DFT results

1. Ga4Al2PSb4As (P1): PBEsol conduction-band effective mass 0.05 m₀
2. Ge2O8TiZr (I-4): HSE06 formation enthalpy -2.47 eV per atom
3. Mg6SSe5Te2Zn2 (Fmm2): PBEsol+D3(BJ) (remark: doubtful: it includes the strain energy of another functional's geometry) formation enthalpy -0.95 eV per atom
4. BaAlGe (P-6m2), neutral Ge-on-Al antisite, 24-atom cell: PBEsol near-Fermi-level density of states (DOS, window half-width ≈ 0.4 eV) 0.507 states/eV per atom